DFT results

ceria (cerium(IV) oxide) in #225, chromium replacing cerium / r2SCAN meta-GGA / Q_Bader(Cr), q = +2 2.26 e / Q_Bader(Cr), q = 0 2.01 e
o-hafnium dioxide in #29, nitrogen replacing oxygen, on O bonded to 3 Hf at 2.10 Å on average, magnetization 1 μB per cell at charge 0 and 0 μB per cell at charge -1, not the lowest-energy form at charge -1 / HISS + one-dimensional multiphonon theory with HSE06 coupling (remark: other routes probably dominate; such values missed their lab check badly, and real capture can be far faster) / direct nonradiative multiphonon hole capture cross section at T = 300 K, initial charge state -1 2.1e-19 cm²
alpha-aluminium oxide, complex formed by gallium replacing aluminum and interstitial hydrogen, charge 0, spin 1/2, about C3 symmetry, nucleus: H with 1 Ga at 1.86 Å, 1 Al at 1.96 Å and 6 O at 2.02 to 2.07 Å, part of the defect and with the most spin / DD-PBE0 on HSE06 geometries (remark: this charge is never the stable one) / A_iso(¹H) 1404 MHz / electron–nuclear dipolar coupling A_dip of ¹H (A∥ = A_iso + 2A_dip) 8.10 MHz / integrated spin magnetization in the atom's Voronoi volume 0.649 electrons
Ta_Zr in a-Zr₄₁Si₁₁N₄₈, arithmetic mean over sites / PBEsol on r2SCAN geometries (remark: not checked against measurements; a learned potential made the glass) / substitutional defect formation energy (bulk Ta and bulk Zr reservoirs) 0.97 eV
homogeneous gas reaction in which CoCl₂ oxidatively adds CH₃CH₂I to afford Co(C₂H₅)Cl₂I / ωB97M-V//ωB97X-D3(BJ) (remark: this method missed its lab check on activation energies; backside and radical paths weren't searched) / enthalpy barrier at 298 K with respect to the free reactants on the doublet potential energy surface 161.8 kJ/mol
a-In–Ga–Zn–O with cation ratio In:Ga:Zn = 1:3:2, Ga atom (neighbours O at 1.81, 1.82 and 1.86 Å; H at 1.67 Å; nearest metal Zn at 2.85 Å; 1.67 Å from the defect) at an O vacancy holding one H (charge +1; as H on metal; the missing O was bonded to 2 Ga and 1 Zn; nearest metals Ga at 1.8 Å, Ga at 1.9 Å, Zn at 2.2 Å, Ga at 2.9 Å and Zn at 3.4 Å) / HSE06 ΔSCF on r2SCAN geometries (remark: not checked against measurements; a learned potential made the glass; without the cell's charged background, about 0.2 eV higher per unit of positive charge) / Ga 2p core-level binding energy shift relative to the Ga average in the defect-free film 0.65 eV
a-In–Ga–Zn–O with cation ratio In:Ga:Zn = 1:4:1, O atom (of a hydroxyl; neighbours Ga at 1.93 Å (which has 4 O), In at 2.21 Å (5 O); H at 0.974 Å; 0.97 Å from the defect) at interstitial H (charge +1; as a hydroxyl; nearest metals Ga at 2.4 Å, Ga at 2.6 Å, In at 2.6 Å, Zn at 2.8 Å and In at 3.3 Å) / HSE06 on r2SCAN geometries (remark: such values missed their lab check; a learned potential made the glass; includes a lasting rearrangement of the glass) / ¹⁷O quadrupole coupling C_Q (eQV_zz/h) 7.50 MHz / asymmetry parameter of the nuclear quadrupole interaction 0.60
GaN(101̄0) fully covered with Ga–NH₂ and N–H groups (one adsorbate per top-layer Ga or N), band of the Ga-N stretch of NH2 bonded to Ga and Hf (mixed with the Ga-N stretch of NH bonded to Ga and Hf; Hf-N stretch of NH bonded to Ga and Hf; one mode per cell) at the reacting site after the step N-H* + HfCl4 → N-HfCl3* + HCl, 1.0 nm² supercell / rev-vdW-DF2 (remark: the product may have lower forms) / harmonic frequency ω 510 cm^-1
H₃PO₄-aided aqueous hydrolysis of Si-O in Si(C₆H₅)(OH)₂-OSiH₃, a cluster model of a low-κ film or a silane monolayer, 3 additional explicit H₂O, etchant at 1 mol L⁻¹, associative reaction path / ωB97M-V/SMD//B3LYP-D4 (remark: this method missed its lab check; the change with temperature is unreliable) / Δ‡G at 80 °C (greatest increase from the reactants or any preceding local minimum) 100.9 kJ/mol / log10 of the pseudo-first-order Eyring rate constant per bond in s⁻¹ at 80 °C and 1 mol/L etchant -2.1 / Δ‡G at 160 °C (greatest increase from the reactants or any preceding local minimum) 120.1 kJ/mol / log10 of the pseudo-first-order Eyring rate constant per bond in s⁻¹ at 160 °C and 1 mol/L etchant -1.5
Ru in P63/mmc, free-standing 0.68 nm thick (11-20) film, 5 atomic layers, with 5 H atoms/nm² adsorbed in an ordered layer on the top face / PBEsol on rescaled r2SCAN geometries (remark: not checked against measurements) / [E(slab + n H) − E(slab) − (n/2) E(H₂)]/n without ZPE -0.63 eV
ordered Hf₀.₅Zr₀.₅O₂ in #7, complex formed by lanthanum replacing zirconium and lanthanum replacing zirconium, polar orthorhombic phase, alternating Hf/Zr (001) layers, charge state -1, S = 1/2, approximately C1 symmetry / HSE06 hybrid DFT (remark: this charge is never the stable one) / total hafnium spin population -0.01 electrons / total lanthanum spin population 0.03 electrons / total oxygen spin population 0.99 electrons / total zirconium spin population -0.02 electrons
IrAl in Pm-3m, Br trapped at a vacancy of Al, Br next to 8 Ir and 6 Al / r2SCAN meta-GGA (remark: the real crystal is probably full of vacancies, unlike this ideal one) / shortest bromine-iridium distance 2.72 angstrom / shortest bromine-aluminum distance 3.00 angstrom / distance from Br to the nearest ideal Al lattice site (vacant) 0.00 angstrom
unsaturated Ga bond with As_2O back-bonds near the interface of Al₂O₃ on cation-terminated In₀.₅Ga₀.₅As(001), 0.5 Å into the In0.5Ga0.5As from interface 2, the lower cation-terminated (001) face of In0.5Ga0.5As against Al2O3, total charge 0, reaction: Ga-F + H2O → Ga-OH + HF / r2SCAN meta-GGA (remark: one path at one site in one model; an end point may not be fully relaxed; the path dips below its start; the path dips below its end; not checked against measurements) / ΔE_rxn -0.13 eV
Na on Ti's site in amorphous Ti35Al15N50, mean over sites / PBEsol on r2SCAN geometries (remark: not checked against measurements; a learned potential made the glass) / substitutional defect formation energy (bulk Na and bulk Ti reservoirs) 2.34 eV
α-cristobalite SiO2(101) with 4.9 Si-H per nm², O atom (in C5H9O2; bonded to C, and to Si of the surface; accepting an H bond from O) of reacted acetylacetone (enol) (turned into C5H9O2 (with H from the slab, on Si)), coverage 0.61 per nm² / PBEsol ΔSCF on r2SCAN+rVV10 geometries (remark: not checked against measurements; other products may be lower) / O 1s XPS chemical shift from O bound to C in gas-phase acetylacetone (Hacac) 0.29 eV
zinc-blende GaAs in F-43m, B on Ga's site next to interstitial H, charge 0, spin 1/2, about C3v symmetry, nucleus: As with 4 Ga at 2.44 to 2.46 Å, 3.74 Å from the atom with the most spin, mean of 3 alike / HSE06 hybrid DFT (remark: the isotropic part lacks core polarization; in a test radical the isotropic part was over 25% off the all-electron value) / A_iso(⁷⁵As) 50.5 MHz / b(⁷⁵As) (anisotropic hf term, A∥ = a + 2b) 9.23 MHz